Computed values

NaScSn2O6 (sodium scandium tin oxide) (space group #123) by r2SCAN meta-GGA => ΔH_f -2.04 eV per atom
CdHgSe2 (space group P4/mmm) by HSE06 hybrid DFT => density of states within about 0.2 eV of the Fermi energy 0.200 states/eV per atom, average Fermi velocity 6.935 10⁵ m/s
Hf2ZnAl (space group Amm2) by r2SCAN meta-GGA => ΔH_f -0.34 eV per atom
Y6AsS4 (space group Cmcm) by SevenNet-l3i5 (machine-learned potential) => lowest ω_opt(Γ) (< 0 if imaginary) -28.47 cm-1
V5Mn6Si (vanadium manganese silicide) (space group #65) by GGA-PBEsol => V/N 11.4 Å³/atom
Au2GaS3 (gold gallium sulfide) (space group #9) by r2SCAN meta-GGA => V/N 22.0 Å³/atom
C16H12Se2 (space group #4) by r2SCAN+D3(BJ) (remark: doubtful) => hole effective mass (harmonic mean over directions) 3.684 mₑ
BaPb3O4 (barium lead oxide) (space group #65) by GGA-PBEsol => ΔH_f -1.38 eV per atom
C2CuN2Se2 (space group C2/m) by r2SCAN meta-GGA (remark: doubtful: it includes the strain energy of another functional's geometry) => ΔH_f 0.43 eV per atom
Ru4CoAu4 (space group I4/mmm) by HSE06 hybrid DFT => magnetic moment per atom 0.91 μ_B/atom
bcc Pt by WC+SOC => density of states within about 0.2 eV of the Fermi energy 1.027 states/eV per atom, average Fermi velocity 5.752 10⁵ m/s
MgZnSSe (space group Pm), +0.8% biaxial strain in the (001) plane by PET-MAD-S 1.6+D3(BJ) (machine-learned potential) => strain energy 1.009 meV/atom, mean biaxial stress (tension positive) 0.897 GPa